Within CCSD(T) at the basis limit, the reaction between F₃Si-OSiH₃ and HF is found to have an activation energy of 0.881 eV and an E(products) − E(reactants) of -0.049 eV.
H hopping along Si⁰-Si²⁺-O at a thick Si(001)/SiO2 interface, model G (entry 29: Si-Si 2.33 Å, Si-O-Si 138°) was studied in HSE06 (CP2K, on relaxed structures), where its formation energy with the atom's chemical potential taken in crystalline Si equals 0.03 eV.
Within HSE06+SOC, Se for Si in plane 3 (site 2, with 1 Ge and 3 Si as neighbours) at a contact of amorphous Ti0.33(Si,Ge)0.67 on Si0.5Ge0.5, sample 4 is found to have a segregation energy relative to the bulk of -1.04 eV and an electron SBH shift of -0.206 eV.
B for Si in plane 2 (site 4, with 2 Hf and 4 Si as neighbours) at a contact of amorphous Hf0.50Si0.50 on Si, sample 3 was studied in HSE06+SOC, where its segregation energy relative to the bulk equals -1.30 eV and its electron SBH shift equals 0.123 eV.
Within r2SCAN, B substituting for Si on the film side of the interface between Si and amorphous Ti₀.₅₀Si₀.₅₀ (sample 1, site 8, coordinated by 7 Ti and 1 Si) is found to have a ΔV on dopant incorporation of -6.39 Å³, a residual ΔE after dopant removal of 0.00040 eV and an unsigned residual change in volume following dopant removal of 0.25 Å³.
oxygen on a monolayer of Co on Ni on Co(0001) at -2.5% strain was studied in the mean of r2SCAN and BEEF-vdW, where its adsorption energy E_ads of O at 1/4 monolayer equals -2.54 eV, its differential adsorption energy of oxygen on going from 1/4 to 1/2 monolayer equals -1.46 eV, its adsorption energy of oxygen on increasing the coverage from 1/2 to 1 ML equals -0.61 eV and its ΔE for exchanging the top two layers in the presence of oxygen equals 0.14 eV per atom.
Sb for Si in plane 1 (site 1, with 3 Ti, 2 Ge and 1 Si as neighbours) at a contact of amorphous Ti0.62(Si,Ge)0.38 on Si0.5Ge0.5, sample 3 was studied in r2SCAN (VASP, relaxed, k points: 4, spin orbit: False), where its segregation energy relative to the bulk equals -1.39 eV, its electron SBH shift equals -0.029 eV and its ΔV on dopant incorporation equals 7.92 Å³.
O adsorbed on monolayer Mo on W(110) under +6% strain was studied in the mean of r2SCAN and BEEF-vdW, where its adsorption energy E_ads of O at 1/4 monolayer equals -4.33 eV, its wavenumber of the perpendicular mode of adsorbed O at 1/4 ML equals 425 cm⁻¹ and its ΔE for exchanging the top two layers in the presence of oxygen equals 0.13 eV per atom.